DFT results

Pb3Zr2TiO9 (Cm) was studied in GW (G0W0 from r2SCAN), where its calculated energy band gap equals 4.11 eV.
Within r2SCAN+U, Np(PO₄)F (Pnma) is found to have a calculated energy band gap of 2.16 eV.
rock salt scandium antimonide was studied in HSE06, where its calculated energy band gap equals 0.00 eV.
Within r2SCAN+U+rVV10, RbPuVCl₆ (P3̄1c) is found to have a calculated energy band gap of 1.09 eV.
Within HSE06, GaV₄N₂S (P6̄m2) is found to have a calculated energy band gap of 0.00 eV.
Rb₃Cd₂Cl₄F₃ (Imm2) was studied in r2SCAN+rVV10, where its calculated energy band gap equals 3.91 eV.
Within HSE06, K3RuH7 (Fmm2) is found to have a calculated energy band gap of 4.11 eV.
Within HSE06, NaTlBaCl₆ (P312) is found to have a calculated energy band gap of 3.73 eV.
Within HSE06, AgSnAsS₄ (Imma) is found to have a calculated energy band gap of 0.96 eV.
Within HSE06, Sb₂TeS₂ (R3̄m) is found to have a calculated energy band gap of 1.19 eV.
Ba₂CuZn₃Ge₄ (P4̄m2) was studied in r²SCAN, where its calculated energy band gap equals 0.00 eV.
Th₂RuCl₂ (R3̄m) was studied in r2SCAN+rVV10, where its calculated energy band gap equals 0.00 eV.
Tl₃Ba₂PaO₆ (C2/m) was studied in r²SCAN, where its calculated energy band gap equals 2.31 eV.
Within HSE06, K4Np3HfS8 (R-3m) is found to have a calculated energy band gap of 0.00 eV.
Within r²SCAN, La2Co2Si (C2/c) is found to have a calculated energy band gap of 0.00 eV.
Within HSE06, Li₈LuO₆ (R3̄) is found to have a calculated energy band gap of 0.00 eV.
Y₅Fe₂Ag₂ (Cmce) was studied in r²SCAN, where its calculated energy band gap equals 0.00 eV.
Within HSE06, Au3InTiTe4 (P-43m) is found to have a calculated energy band gap of 1.62 eV.
RbCrW₂O₈ (P3̄m1) was studied in HSE06, where its calculated energy band gap equals 4.68 eV.
(CH₃NH₃)₂NaRuCl₆ (C2/m) was studied in HSE06, where its calculated energy band gap equals 2.11 eV.
Within HSE06, Ba₆OSe₃S₂ (C2/m) is found to have a calculated energy band gap of 2.77 eV.
CrSbS4 (C2/m) was studied in HSE06, where its calculated energy band gap equals 0.87 eV.
ScMnCoGe₂ (I4̄m2) was studied in r²SCAN, where its calculated energy band gap equals 0.00 eV.
AgCuF₃ (P6₃/mmc) was studied in HSE06, where its calculated energy band gap equals 2.83 eV.
CoGa₂IrO₈ (Cmmm) was studied in HSE06, where its calculated energy band gap equals 0.77 eV.
Within HSE06, CsAgBaBr4 (P21/m) is found to have a calculated energy band gap of 4.14 eV.
Ba2Se (P-3m1) was studied in HSE06, where its calculated energy band gap equals 0.00 eV.
Within HSE06, KB₃N₂H₁₂ (Cmcm) is found to have a calculated energy band gap of 6.72 eV.
Within HSE06, Ag₂PuS₃ (Immm) is found to have a calculated energy band gap of 0.00 eV.
KZrF5·H2O (P21/c) was studied in HSE06, where its calculated energy band gap equals 8.27 eV.
SrCaMgF₆ (P3̄1c) was studied in HSE06, where its calculated energy band gap equals 9.06 eV.
Within HSE06, Li₄MnSc₃S₈ (R3̄m) is found to have a calculated energy band gap of 0.00 eV.